First-principles data

We ran rVV10 on Li substituting for C in rhombohedral graphite (C) (R-3m) (1 in 50) (remark: doubtful: the moment doesn't fit the electron count, so bands are partly filled on this k-mesh) and found that its net spin moment of the cell is 2.55 μB and its largest spin moment on one atom is 0.298 μB. When W4S6TeSe (Pm) is calculated with rev-vdW-DF2, the formation energy is -0.78 eV per atom. We ran DFT (r2SCAN) on a (001) film of Zr3NbBi (about 11 Å thick (on the ordered crystal's own axes)) and found that its density of states within about 0.2 eV of the Fermi level is 1.271 states/eV per atom. We ran r2SCAN+SOC on a N atom occupying a C lattice site (site 2 of 2) in Al3Ti2Hf4C3 (C2/c) (on 1 of 6 sublattice sites) and found that its density of states within about 0.4 eV of the Fermi level is 0.335 states/eV per atom. When FeRuP4(110) surface (P2/m) (7.3 Å thick film) is calculated with hybrid DFT (HSE06) (remark: doubtful: it includes the strain energy of another functional's geometry), the surface energy is 1.87 J/m². When a neutral H interstitial in CsScHgF6 (P312) (27-atom cell) is calculated with evGW@r2SCAN (remark: doubtful), the computed widest gap near the Fermi level is 4.425 eV. When an As atom occupying a P lattice site in Al2GaPSb2 (Cm) (on 1 of 6 sublattice sites) is calculated with DFT (LDA) (remark: doubtful: it includes the strain energy of another functional's geometry), the substitution energy is 0.16 eV. When fluorite-type Sn2Pt(110) surface (Fm-3m) (11.4 Å thick film) is calculated with vdW-DF3-opt1 (remark: doubtful: it includes the strain energy of another functional's geometry), the surface energy is 0.78 J/m². When the (110) surface of Y4Au5In (P4/mmm) (10.0 Å film) is calculated with DFT (PBEsol), the work function is 3.42 eV. We ran r2SCAN+rVV10 on Heusler MnCo2Si (Fm-3m) and found that its density of states within about 0.4 eV of the Fermi level is 0.303 states/eV per atom and its largest spin moment on one atom is 3.135 μB. In experiments on it, the ordered moment is 3.6 μB (L21, for Mn). When a Ta atom occupying a Zn lattice site (site 2 of 8) in ZnS (P3m1) (on 1 of 24 sublattice sites) is calculated with hybrid DFT (HSE06), the substitution energy is 3.53 eV. We ran DFT (r2SCAN) on a neutral Ru-on-Zr antisite (site 3 of 3) in AlRu6Zr5 (Immm) (24-atom supercell, referenced to the pure elements) and found that its formation energy is 3.01 eV. We ran mBEEF on Tl5Br4I(100) surface (C2/m) (13.5 Å thick film) and found that its ionization energy is 5.86 eV. We ran hybrid DFT (HSE06) on Zn2La3(101) surface (I4/mmm) (3.7 Å thick film) and found that its density of states within about 0.2 eV of the Fermi level is 1.222 states/eV per atom. When an O atom occupying a Cl lattice site (6-fold site) in Tl5Cl3Br2 (C2/m) (doped with 11.1% oxygen) is calculated with TM, the net spin moment of the cell is 1 μB and the largest spin moment on one atom is 0.526 μB. We ran hybrid DFT (HSE06) on GaHf2N(11-20) surface (R3m) (4.8 Å thick film) and found that its density of states within about 0.2 eV of the Fermi level is 0.463 states/eV per atom.